Calculated properties

We ran GGA-PBE on rhombohedral ordered Mg₀.₈Cd₀.₂O (R3̄m) (remark: doubtful) and found that its hole effective mass (harmonic mean over directions) is 1.016 m0.
We ran LDA on KYCu2O4 (Amm2) and found that its average volume per atom is 13 A^3/atom.
When orthorhombic C6 Ta5 W1 (Cmmm) is calculated with RPBE, the electronic DOS in a window of about ±0.4 eV centered on the Fermi energy is 0.347 states/eV per atom.
When orthorhombic Ge1 O3 Zr1 (Amm2) (constrained to the GeSnO₃ lattice) is calculated with GGA-PBE, the hole effective mass (harmonic mean over directions) is 0.783 m0.
We ran r2SCAN+D3(BJ) on cubic Sb₂O₃ (antimony trioxide) (Fd3̄m) (+1% (001) biaxial strain, out-of-plane dimension fixed) (remark: doubtful) and found that its hole effective mass (harmonic mean over directions) is 2.086 m0.
Experiment gives Si3N4 (amorphous) an electron mass of 0.5 m_e (film, approximate value). We ran mBJ on β-silicon nitride (P6₃/m) (under uniaxial strain of +1.5% in the [0001] direction) and found that its conduction-band effective mass is 0.52 m0.
Measurements on unstrained MnAl (τ, P4/mmm) find an ordered moment of 1.94 μB (for Mn). When L10 manganese aluminum (constrained to the MnGa lattice) is calculated with LDA, the electronic DOS in a window of about ±0.2 eV centered on the Fermi energy is 0.582 states/eV per atom, the average vF is 4.631 10⁵ m/s, the spin polarisation of the electronic states near the Fermi level is -27.51 % and the largest local spin magnetic moment μ_spin is 2.121 μB.
When trigonal As2 Ga1 In2 N1 (P3m1) is calculated with PET-OMAD-S (machine-learned potential), the enthalpy of formation is -0.1 eV/atom.
When BaFe2HfO6 (P4/mmm) is calculated with GGA-PBEsol, the average volume per atom is 10 A^3/atom.
When tetragonal CoSn₂ (cobalt distannide) (I4/mcm) ((001)-plane biaxial strain: +3%) is calculated with LDA, the electronic DOS in a window of about ±0.2 eV centered on the Fermi energy is 0.524 states/eV per atom.
We ran r²SCAN on Zr3GeO8 (Cmmm) and found that its θD from elastic constants is 643.1 K.
When orthorhombic Cu1 Na2 P1 (Cmcm) is calculated with BLYP+D3, the hole effective mass (harmonic mean over directions) is 0.610 m0.
We ran LDA on cubic K1 O6 Sc1 Ti2 (Fm3̄m) and found that its wavenumber of the lowest-lying optical phonon at the Brillouin zone centre (negative if imaginary) is -346.5 1/cm.
When tetragonal ordered Mo₀.₅W₀.₅N (P4/mmm) is calculated with PET-OMat-S (machine-learned potential), the B0 is 368 GPa.
We ran GGA-PBEsol on CaPbHf2O6 (P4/mmm) (remark: without LO-TO splitting) and found that its highest optical phonon frequency at Γ is 816 1/cm.
When hexagonal ordered Hg₀.₅Zn₀.₅S (P6₃mc) is calculated with GGA-PBE, the average volume per atom is 23 A^3/atom.
When monoclinic B2 In1 N2 Sb1 (Cm) (at 9 gigapascals) is calculated with GGA-PBEsol, the lattice constant a is 9.119 angstrom, the b is 2.608 angstrom, the c-axis lattice parameter is 6.752 angstrom, the ρ is 6.018 g/cm³, the avg. NN distance rNN is 1.707 angstrom and the shortest Sb–neighbor distance in the first coordination shell is 2.243 angstrom.
We ran GGA-PBE on orthorhombic O1 Pt1 S1 (Cmmm) and found that its enthalpy of formation is -0.2 eV/atom.
When tetragonal Mn1 Mo1 O6 Sr2 (P4/mmm) is calculated with PBEsol+U, the magnetic moment is 0.5 μ_B/atom.
When a sheet of Hf4S5Te2Se is calculated with GGA-PBEsol (remark: doubtful), the electronic DOS in a window of about ±0.2 eV centered on the Fermi energy is 0.081 states/eV per atom.
When monoclinic ordered NiSi₀.₂₅Ge₀.₇₅ (Pm) (at 1.5 gigapascals) is calculated with GGA-PBEsol, the lattice constant a is 5.236 angstrom, the b is 3.431 angstrom, the c-axis lattice parameter is 5.653 angstrom, the ρ is 7.861 g/cm³, the avg. NN distance rNN is 2.305 angstrom and the shortest Ni–neighbor distance in the first coordination shell is 2.257 angstrom.
We ran GGA-PBE on tetragonal Al1 Co2 Ir1 (P4/mmm) (remark: doubtful) and found that its c-axis lattice parameter is 6.390 angstrom.
When Co2TiO4 (Fd-3m) is measured, the longitudinal speed of sound is 6.97 km/s (spinel, polycrystal) and the transverse speed of sound is 3.56 km/s (spinel, polycrystal). We ran GGA-PBEsol on spinel cobalt orthotitanate (Fd3̄m) and found that its VRH Poisson's ratio is 0.380, its isotropic aggregate VP is 7.126 km/s, its aggregate shear-wave velocity VS is 3.134 km/s and its θD from elastic constants is 485.1 K.
When half-Heusler titanium cobalt antimonide (at 4 gigapascals) is calculated with GGA-PBEsol, the wavenumber of the lowest-lying optical phonon at the Brillouin zone centre (negative if imaginary) is 248.6 1/cm.